DFT results

Compound & Space group & Method & Remark & Result \\
\hline
rock-salt NbC & - & PBEsol & doubtful & density of states within about 0.4 eV of the Fermi energy 0.357 states/eV per atom \\
tetragonal magnesium silver bismuth antimonide (Mg$_2$Ag$_2$BiSb) & P$\bar{4}$m2 & LDA & - & density of states within about 0.4 eV of the Fermi energy 0.184 states/eV per atom; energy relative to the composition-weighted average of MgAgSb and MgAgBi in their F$\bar{4}$3m forms 2.510 meV per atom \\
NaCl-type LaSb & - & PW91 & - & density of states within about 0.4 eV of the Fermi energy 0.179 states/eV per atom \\
CaCrSe4 & I41/amd & RPBE & - & density of states within about 0.4 eV of the Fermi energy 0.364 states/eV per atom \\